First-principles data

We ran SevenNet-0 (machine-learned potential) on RuCoCu (space group P-3m1) and found that its Voigt–Reuss–Hill shear modulus is 39.40 GPa, its VRH Young's modulus is 110.8 GPa, its C11 is 317.5 GPa, its C12 is 205.7 GPa, its C13 is 118.4 GPa and its C33 is 272.9 GPa. We ran HSE06 on Li2BaCaBi2 (space group C2/m) and found that its Voigt–Reuss–Hill shear modulus is 25.63 GPa, its VRH Young's modulus is 60.72 GPa, its νH is 0.184, its longitudinal wave velocity of the polycrystalline aggregate is 3.394 km/s, its S-wave velocity of the polycrystalline material is 2.111 km/s and its Debye characteristic temperature from elastic data is 224.7 K. When ordered Mg0.5Cd0.5Te0.25S0.75 (space group Cm) is calculated with PBEsol, the Voigt–Reuss–Hill shear modulus is 16.03 GPa, the VRH Young's modulus is 43.65 GPa, the maximum zone-centre phonon frequency ω_max of the modelled cell is 360.6 1/cm, the mixing enthalpy with respect to Cm MgCdTe2 and Cm MgCdS2 is 47.63 meV per atom, the νH is 0.361 and the longitudinal wave velocity of the polycrystalline aggregate is 4.309 km/s. We ran MACE-MPA-0 (machine-learned potential) on CrPt7 (space group Fm-3m) and found that its Voigt–Reuss–Hill shear modulus is 74.30 GPa, its VRH Young's modulus is 202.8 GPa, its C11 is 318.6 GPa, its C12 is 215.0 GPa, its C44 is 94.58 GPa and its νH is 0.365. When Cr2GaC (space group R3m) is calculated with PET-OMat-S (machine-learned potential), the Voigt–Reuss–Hill shear modulus is 115.5 GPa, the VRH Young's modulus is 282.0 GPa, the C11 is 314.9 GPa, the C12 is 78.79 GPa, the C13 is 101.8 GPa and the C33 is 323.2 GPa. When Ba4Bi7Sb (space group P2/m) is calculated with r2SCAN (remark: doubtful: the cells may differ in a second way, such as a distortion that only some of them made, so their differences needn't come from the stated change), the Voigt–Reuss–Hill shear modulus is 7.77 GPa, the VRH Young's modulus is 21.84 GPa and the mixing enthalpy with respect to Fd-3m BaBi2 and Fd-3m BaSb2 is -1.893 meV per atom. When BaMnFeAs2 (space group I-4m2) is calculated with PET-OMat-S (machine-learned potential) (remark: doubtful: it relaxed to a cell whose proportions differ from the given one's by over 8%), the Voigt–Reuss–Hill shear modulus is 37.30 GPa, the VRH Young's modulus is 89.79 GPa, the C11 is 99.87 GPa, the C12 is 8.24 GPa, the C13 is 37.68 GPa and the C33 is 90.59 GPa. We ran optB88-vdW on CsK2OCl (space group P4/mbm) and found that its Voigt–Reuss–Hill shear modulus is 12.32 GPa, its VRH Young's modulus is 31.36 GPa, its C11 is 41.04 GPa, its C12 is 14.51 GPa, its C13 is 11.14 GPa and its C33 is 51.38 GPa. We ran PET-OMat-S (machine-learned potential) on WPd2 (space group Immm) and found that its Voigt–Reuss–Hill shear modulus is 89.04 GPa, its VRH Young's modulus is 235.2 GPa, its νH is 0.321, its longitudinal wave velocity of the polycrystalline aggregate is 4.828 km/s, its S-wave velocity of the polycrystalline material is 2.479 km/s and its Debye characteristic temperature from elastic data is 334.0 K. We ran MACE-MPA-0 (machine-learned potential) on Ba2CuZn (space group Amm2) and found that its Voigt–Reuss–Hill shear modulus is 7.77 GPa, its VRH Young's modulus is 20.11 GPa, its νH is 0.295, its longitudinal wave velocity of the polycrystalline aggregate is 2.342 km/s, its S-wave velocity of the polycrystalline material is 1.263 km/s and its Debye characteristic temperature from elastic data is 129.0 K. When BaMg5Ga2 (space group Immm) is calculated with PET-MAD-S 1.6 (machine-learned potential), the Voigt–Reuss–Hill shear modulus is 24.67 GPa, the VRH Young's modulus is 60.53 GPa, the νH is 0.227, the longitudinal wave velocity of the polycrystalline aggregate is 4.607 km/s, the S-wave velocity of the polycrystalline material is 2.739 km/s and the Debye characteristic temperature from elastic data is 308.2 K. We ran PET-OMat-S+D3(BJ) (machine-learned potential) on WMo4S10 (space group Cm) and found that its Voigt–Reuss–Hill shear modulus is 36.65 GPa, its VRH Young's modulus is 90.82 GPa and its νH is 0.239. When PbSn3Te2Se2 (space group Cmmm) is calculated with r2SCAN, the Voigt–Reuss–Hill shear modulus is 29.07 GPa, the VRH Young's modulus is 72.23 GPa, the maximum zone-centre phonon frequency ω_max of the modelled cell is 133.8 1/cm, the νH is 0.242, the longitudinal wave velocity of the polycrystalline aggregate is 3.591 km/s and the S-wave velocity of the polycrystalline material is 2.094 km/s. We ran PET-MAD-S 1.6 (machine-learned potential) on Ti6GaN (space group R-3) and found that its Voigt–Reuss–Hill shear modulus is 44.16 GPa, its VRH Young's modulus is 118.2 GPa, its C11 is 201.7 GPa, its C12 is 97.06 GPa, its C13 is 69.60 GPa and its C33 is 219.7 GPa. We ran PET-MAD-S 1.6 (machine-learned potential) on CaRhAsF (space group P4/nmm) and found that its Voigt–Reuss–Hill shear modulus is 41.74 GPa, its VRH Young's modulus is 106.4 GPa, its C11 is 143.4 GPa, its C12 is 57.23 GPa, its C13 is 51.41 GPa and its C33 is 108.7 GPa. We ran MACE-MPA-0 (machine-learned potential) on Co2Ag (space group P-3m1) and found that its Voigt–Reuss–Hill shear modulus is 56.22 GPa, its VRH Young's modulus is 150.2 GPa, its C11 is 254.3 GPa, its C12 is 131.0 GPa, its C13 is 84.43 GPa and its C33 is 267.7 GPa. We ran MACE-MPA-0+D3(BJ) (machine-learned potential) on HfZrSnS2Se4 (space group Cm) and found that its Voigt–Reuss–Hill shear modulus is 21.76 GPa, its VRH Young's modulus is 52.38 GPa, its maximum zone-centre phonon frequency ω_max of the modelled cell is 311.6 1/cm, its mixing enthalpy with respect to P3m1 Hf2SnS2Se4 and P3m1 Zr2SnS2Se4 is -0.535 meV per atom and its νH is 0.204. When Cu4Ge (space group I4/m) is calculated with PET-OMAD-S (machine-learned potential), the Voigt–Reuss–Hill shear modulus is 37.29 GPa, the VRH Young's modulus is 102.2 GPa, the C11 is 173.2 GPa, the C12 is 105.4 GPa, the C13 is 116.1 GPa and the C33 is 155.8 GPa. We ran PET-OMat-S (machine-learned potential) on La5Zn4Al (space group P4/mmm) and found that its Voigt–Reuss–Hill shear modulus is 20.99 GPa, its VRH Young's modulus is 54.47 GPa, its C11 is 57.97 GPa, its C12 is 38.12 GPa, its C13 is 38.13 GPa and its C33 is 58.45 GPa. When MnFeNiGa (space group F-43m) is calculated with PET-OMat-S (machine-learned potential), the Voigt–Reuss–Hill shear modulus is 80.95 GPa, the VRH Young's modulus is 210.6 GPa, the C11 is 229.1 GPa, the C12 is 150.0 GPa, the C44 is 130.2 GPa and the νH is 0.301. When RbGaPH (space group P3m1) is calculated with PET-MAD-S 1.6 (machine-learned potential), the Voigt–Reuss–Hill shear modulus is 26.64 GPa, the VRH Young's modulus is 65.73 GPa, the C11 is 97.90 GPa, the C12 is 23.70 GPa, the C13 is 23.77 GPa and the C33 is 50.03 GPa. When V3GaO8 (space group Cm) is calculated with PET-OMat-S (machine-learned potential), the Voigt–Reuss–Hill shear modulus is 57.76 GPa, the VRH Young's modulus is 153.4 GPa and the νH is 0.328. We ran SevenNet-l3i5 (machine-learned potential) on IrCoNiAl3 (space group Amm2) and found that its Voigt–Reuss–Hill shear modulus is 58.04 GPa, its VRH Young's modulus is 158.1 GPa, its νH is 0.362, its longitudinal wave velocity of the polycrystalline aggregate is 5.586 km/s, its S-wave velocity of the polycrystalline material is 2.600 km/s and its Debye characteristic temperature from elastic data is 374.6 K. When Fe2Pt4Ni3 (space group C2/m) is calculated with EAM (force field), the Voigt–Reuss–Hill shear modulus is 50.80 GPa, the VRH Young's modulus is 140.7 GPa, the νH is 0.385, the longitudinal wave velocity of the polycrystalline aggregate is 4.137 km/s, the S-wave velocity of the polycrystalline material is 1.790 km/s and the Debye characteristic temperature from elastic data is 259.9 K.